First-principles data

Task: estimate the r2SCAN+rVV10 result for a face-centered cubic Pt(100)/cubic PdCu3(100) junction.
Answer: work of separation W_sep 4.26 J/m2, smallest cross-interface atomic separation 2.47 Å and work function of Pt minus that of PdCu3 1.20 eV

Task: estimate the r2SCAN+rVV10 with HSE06 band edges result for the tetragonal AlGaAs2(112) [zincblende (110)]/hexagonal WSe2(0001) interface.
Answer: barrier height for holes going from AlGaAs2 to WSe2 -0.371 eV and barrier height for electrons going from WSe2 to AlGaAs2 -0.0362 eV

Task: estimate the r2SCAN+rVV10 with HSE06 band edges result for LaOBr on ZrSe2.
Answer: barrier height for electrons going from ZrSe2 to LaOBr 2.57 eV

Task: estimate the derived from HSE06 and from an estimate of the branch point (r2SCAN) result for SrGa2Si2O8 (space group Pnma, #62).
Answer: shifted CNL position E_CNL − E_C -1.908 eV

Q: What does r2SCAN+rVV10 give for Fm-3m Al(100) on Cmcm CaSO4(010)?
A: The smallest cross-interface atomic separation is 2.48 Å and the interfacial dipole energy is 0.505 eV.

Task: estimate the r2SCAN+rVV10 result for a tetragonal Co2B(101)/face-centered cubic Au(110) junction, fit 3.
Answer: work of separation W_sep 2.85 J/m2, smallest cross-interface atomic separation 2.21 Å and work function of Co2B minus that of Au -0.500 eV

Q: What does r2SCAN+rVV10 with HSE06 band edges give for the cubic Rb2Te(111)/cubic Ge(111) interface?
A: The barrier height for holes going from Rb2Te to Ge is -2.38 eV and the barrier height for electrons going from Ge to Rb2Te is -0.526 eV.

Q: What does r2SCAN+rVV10 with HSE06 band edges give for C2/m Y2Si2O7(110) on R-3 CaPtF6(10-11)?
A: The barrier height for holes going from Y2Si2O7 to CaPtF6 is 1.28 eV and the barrier height for electrons going from CaPtF6 to Y2Si2O7 is 3.25 eV.

Task: estimate the r2SCAN+rVV10 result for W(110) deposited on AlF3(11−20) (rhombohedral trifluoride structure) (remark: this method failed a lab check: a work of adhesion's change between two substrates).
Answer: work of separation W_sep 0.640 J/m2, work of adhesion (capped at twice the metal surface energy) 0.638 J/m2 and angle of contact 147 °

Q: What does r2SCAN+rVV10 give for a cubic YP(100)/cubic SiGe(110) junction (remark: this method failed a lab check: work of separation)?
A: The work of separation W_sep is 1.22 J/m2.

Task: estimate the a dielectric-dependent hybrid + SOC result for the junction between K0.5Na0.5TaO3 and KNbO3 (substrate: K0.5Na0.5TaO3(001)).
Answer: barrier height for holes going from K0.5Na0.5TaO3 to KNbO3 -0.188 eV, calculated band gap of K0.5Na0.5TaO3 3.95 eV and calculated band gap of KNbO3 2.96 eV

Task: estimate the r2SCAN+rVV10 with HSE06 band edges result for trigonal CaO2H2(0001) with a cubic LaPd3(111) overlayer (remark: this method failed a lab check: a barrier's change between two metals on one substrate).
Answer: electron barrier height 1.72 eV and hole barrier height 4.42 eV